r²SCAN predicts that SrAg6Si2 (P4/mmm, no. 123) has a calculated band gap of 0.0 eV.